monoclinic ZrO2 (space group P21/c), Nb on Zr's site next to a vacancy of O, charge -1, spin 1, on the O site with 4 Zr at a mean 2.21 Å, about C1 symmetry, nucleus: Zr with 6 O at 2.08 to 2.20 Å, 3.31 Å from the atom with the most spin
functional: PBEsol on HSE06 geometries
remark: hardly checked against measurements for such a metal; the isotropic part is numerically unsure by about 3 MHz; the isotropic part lacks core polarization
⁹¹Zr isotropic hyperfine coupling constant: 9.38 MHz

HfZrO4 (space group Pc), La on Hf's site next to W on Hf's site, polar orthorhombic phase, Hf and Zr in alternate (001) planes, charge -1, spin 1, about C1 symmetry, nucleus: Zr with 7 O at 2.03 to 2.26 Å, 3.45 Å from the atom with the most spin
functional: PBEsol on HSE06 geometries
remark: hardly checked against measurements for such a metal; the isotropic part is numerically unsure by about 3 MHz; the isotropic part lacks core polarization
⁹¹Zr isotropic hyperfine coupling constant: -6.93 MHz